{"compound": "TiN(111) with a mixed O/OH termination (O:OH = 2:1) filling all sites of the next N layer", "system": "surface N atom (bonded to 6 Ti; 2.3 Å below the surface's top heavy atom; one of 12 alike)", "method": "PBEsol ΔSCF on r²SCAN+rVV10 geometries", "remark": "its lab check passed, but had no case like this; an idealized termination", "N 1s core-electron binding energy (CEBE) from EF on a scale anchored to one measured line [eV]": 397.56, "XPS chemical shift of N 1s from the substrate component [eV]": 0.12}
{"compound": "NH2/NH-terminated a-Si3N4 (4.3 NH2 nm⁻², 4.3 NH nm⁻²)", "system": "N atom (bonded to 2 C and Ti, and to Si of the surface) of intact adsorbed Ti(NMe2)4, θ = 0.86 nm⁻²", "method": "r²SCAN ΔSCF on r²SCAN+rVV10 geometries", "remark": "its lab check passed, but had no case like this; one small patch, and a learned potential made the glass; the surface is metastable, as it has a lower form; partly dissociated, with a bond stretched by over 18%; a bond of the surface opens", "nitrogen 1s ionisation energy referred to the adsorbate-free surface's vacuum level after calibration against a single measured line [eV]": 403.42, "XPS chemical shift of N 1s from the substrate component [eV]": 2.40, "initial-state part of BE(N 1s) − BE(substrate N 1s) [eV]": 2.31, "final-state (screening) contribution to the N 1s binding energy shift from the substrate line [eV]": 0.09}
{"compound": "(-111)-oriented monoclinic HfO2 after surface hydroxylation (2.3 × 10¹⁴ terminal and 2.3 × 10¹⁴ bridging OH groups/cm²)", "system": "N atom (in C3H8HfN; bonded to 2 C and Hf) of the adsorbed product of the step O-H* + (O)2Hf(NEtMe)2* → (O)3Hf(NEtMe)* + HNEtMe (earlier: Hf(NEtMe)4 binds at O-H and loses NEtMe as HNEtMe, then the grafted group loses NEtMe as HNEtMe to another O-H), θ = 0.76 nm⁻²", "method": "r²SCAN ΔSCF on r²SCAN+rVV10 geometries", "remark": "its lab check passed, but had no case like this; the product may have lower forms", "nitrogen 1s ionisation energy referred to the adsorbate-free surface's vacuum level after calibration against a single measured line [eV]": 402.84}
{"compound": "a-InGaZnO4 with OH coverage of 6.9 nm⁻²", "system": "N atom (in C6H18HfN3; bonded to 2 C and Hf; one of 2 alike) of the adsorbed product of the step O-H* + Hf(NMe2)4 → O-Hf(NMe2)3* + HNMe2, θ = 0.86 nm⁻²", "method": "r²SCAN ΔSCF on r²SCAN+rVV10 geometries", "remark": "its lab check passed, but had no case like this; one small patch, and a learned potential made the glass; the surface is metastable, as it has a lower form; the product may have lower forms", "nitrogen 1s ionisation energy referred to the adsorbate-free surface's vacuum level after calibration against a single measured line [eV]": 402.35}
{"compound": "AlN(10-10) slab with each top Al terminated by a single NH2 and each top N by a single H", "system": "surface N atom (bonded to 2 H and Al, and to Al of the adsorbate; donating 2 H bonds to N; level with the adsorbate-free surface's top heavy atom) beside the adsorbed product of the step N-H* + AlEt3 → N-AlEt2* + C2H6, θ = 1.08 nm⁻²", "method": "r²SCAN ΔSCF on r²SCAN+rVV10 geometries", "remark": "its lab check passed, but had no case like this; the product may have lower forms", "nitrogen 1s ionisation energy referred to the adsorbate-free surface's vacuum level after calibration against a single measured line [eV]": 402.59, "XPS chemical shift of N 1s from the substrate component [eV]": 1.73, "initial-state part of BE(N 1s) − BE(substrate N 1s) [eV]": 0.73, "final-state (screening) contribution to the N 1s binding energy shift from the substrate line [eV]": 1.00}
{"compound": "Si(100)-2×1 surface saturated with H–Si–Si–OH dimers, all oriented the same way within a row", "system": "N atom (in C6H19N3Sn; bonded to 2 C and Sn; one of 2 alike) of reacted Sn(NMe2)4 (split into C6H19N3Sn (with H from the slab, on Si) and C2H6N (on Si)), θ = 0.85 nm⁻²", "method": "r²SCAN ΔSCF on r²SCAN+rVV10 geometries", "remark": "its lab check passed, but had no case like this; other products may be lower", "nitrogen 1s ionisation energy referred to the adsorbate-free surface's vacuum level after calibration against a single measured line [eV]": 402.74}
{"compound": "OH-terminated α-cristobalite SiO2(101) bearing 4.9 single Si–OH groups per square nanometer", "system": "N atom (in C4H11N2, which has no bond to the surface; bonded to H and 2 C; donating an H bond to O; N-C 1.32 to 1.45 Å) of reacted N,N'-dimethylacetamidine (turned into C4H11N2 (with H from the slab, with no bond to the surface)), θ = 0.61 nm⁻²", "method": "r²SCAN ΔSCF on r²SCAN+rVV10 geometries", "remark": "its lab check passed, but had no case like this; other products may be lower", "nitrogen 1s ionisation energy referred to the adsorbate-free surface's vacuum level after calibration against a single measured line [eV]": 406.34}
{"compound": "bare CoSi2(111), ending in a Si-Co-Si trilayer", "system": "N atom (bonded to 3 H, and to Si of the surface) of intact adsorbed NH3, coverage 0.91 per nm²", "method": "RPBE ΔSCF on r²SCAN+rVV10 geometries", "remark": "its lab check passed, but had no case like this", "N 1s core-electron binding energy (CEBE) from EF on a scale anchored to one measured line [eV]": 401.21}
{"compound": "bare W(110) slab", "system": "N atom (bonded to H and 2 Si, and to W of the surface) of intact adsorbed SiMe3(NHSiMe3), θ = 0.88 nm⁻²", "method": "RPBE ΔSCF on r²SCAN+rVV10 geometries", "remark": "its lab check passed, but had no case like this; at best metastable, as a reacted form is lower", "N 1s core-electron binding energy (CEBE) from EF on a scale anchored to one measured line [eV]": 398.49}
{"compound": "amorphous Si2N2O with 1.7 NH2, 3.4 OH and 3.4 NH per nm²", "system": "surface N atom (bonded to 3 Si; 2.8 Å below the surface's top heavy atom; one of 6 alike)", "method": "r²SCAN ΔSCF on r²SCAN+rVV10 geometries", "remark": "its lab check passed, but had no case like this; one small patch, and a learned potential made the glass; the surface is metastable, as it has a lower form", "nitrogen 1s ionisation energy referred to the vacuum level and calibrated against one measured line [eV]": 402.23, "XPS chemical shift of N 1s from the substrate component [eV]": 0.03, "initial-state part of BE(N 1s) − BE(substrate N 1s) [eV]": 0.02, "final-state (screening) contribution to the N 1s binding energy shift from the substrate line [eV]": 0.01}
{"compound": "clean NiSi(010) (Pnma setting, b the shortest axis)", "system": "N atom (bonded to O and Co, and to Si and Ni of the surface) of intact adsorbed Co(CO)3(NO), θ = 0.89 nm⁻²", "method": "PBEsol ΔSCF on r²SCAN+rVV10 geometries", "remark": "its lab check passed, but had no case like this; the thin slab distorts; the surface is metastable, as it has a lower form; partly dissociated, with a bond stretched by over 18%; a bond of the surface opens", "N 1s core-electron binding energy (CEBE) from EF on a scale anchored to one measured line [eV]": 398.86}
{"compound": "TiN(001)/a-HfO2/TiN(001) stack with 5.2 extra O atoms per nm²", "system": "added N atom (bonded to 1 N at 1.38 Å, 2 Ti at 1.99 to 2.04 Å and 1 Hf at 2.28 Å; 1.2 Å outside the electrode's outer plane) at interstitial N (1.2 Å outside the electrode's outer plane) in a stack", "method": "PBEsol ΔSCF on r²SCAN geometries", "remark": "atoms' shifts narrowly missed their lab check; one small model of the interface; the stack has a lower, rebuilt form; includes a wider rearrangement of the stack", "BE(N 1s) from the Fermi level after calibration against a single measured line [eV]": 397.60, "N 1s core-level shift relative to the mean binding energy inside the defect-free electrode [eV]": 0.10, "N 1s binding energy shift due to initial-state effects, relative to the line averaged over the electrode interior before the defect is introduced [eV]": -0.07, "final-state (FS) part of the nitrogen 1s photoemission shift from the average line inside the electrode before the defect is introduced [eV]": 0.17}